1. gaseous B(CH2SiMe3)Cl2, name: dichloro(trimethylsilylmethyl)borane: ωB97X-D3(BJ) Hirshfeld charge on B 0.16 e, Hirshfeld charge on the trimethylsilylmethyl ligand -0.01 e, Hirshfeld partial charge on each chlorine atom -0.08 e
2. gas-phase Ru(C6H6) + NH3 → RuH(C6H6)(NH2) oxidative addition transition state, triplet PES: ωB97X-D3(BJ) magnitude of the imaginary vibrational frequency 1200 1/cm, total Hirshfeld charge of the reactant 1 fragment 0.08 e, sum of atomic spin populations over the first reactant 1.58
3. bare α-Al2O3 (0001) substrate, N atom (bonded to 3 H, and to Al of the surface) of intact adsorbed NH3, adsorption density 0.73 nm⁻²: HSE06 ΔSCF on r2SCAN+rVV10 geometries N 1s core-level binding energy (CLBE, from the surface's pre-adsorption vacuum level, aligned to one measured peak) 407.39 eV
4. adsorbed Ni(CH2CHCH2) on NiAl(110) (mixed Al/Ni termination, Al precoverage 12.8 nm⁻²), periodic surface cell of 0.94 square nanometres: optB88-vdW//rev-vdW-DF2 (remark: the same calculation in rev-vdW-DF2 missed its lab check on clean surfaces; it binds differently on the clean surface) change in adsorption energy relative to the clean surface (positive = weaker binding) -1.37 eV
5. Sc+Ta co-substituted HfO2 with the tetragonal P42/nmc structure (cation-site fractions: 12.5% Sc, 12.5% Ta), cell and ions relaxed to zero stress, single Hf24Sc4Ta4O64 SQS cell: PBEsol (remark: not checked against measurements; the tetragonal cell is distorted, and is tetragonal only on average) calculated band gap (counting any defect levels) 3.77 eV
6. single Sb atom adsorbed on a suspended h-BN monolayer: r2SCAN+rVV10 (remark: the conduction band edge is a weakly bound state; such values missed their lab check) Ec − ε(+1/0) 5.08 eV, Ec − ε(0/−1) 1.02 eV
7. an adlayer of NH3 on Ru(10-11), 0.93 nm² cell: RPBE//rev-vdW-DF2 (remark: at best metastable in rev-vdW-DF2) E_ads per adsorbate at 7.6 nm⁻² (average, negative = bound) -0.08 eV
8. first transition state in the aqueous cleavage of the Ge-H bond of GeH(GeH3)2-H (a cluster model of germanium) by OH⁻, 2 further explicit waters, etchant at 1 mol/L, associative path; at this point: Ge-O forms: B3LYP-D4/C-PCM internuclear distance of the scissile Ge–H bond to the leaving group 1.543 angstrom, magnitude of the imaginary vibrational frequency 62 1/cm, forming Ge–O bond distance 2.000 angstrom, angle between the forming bond and the leaving-group bond 94 deg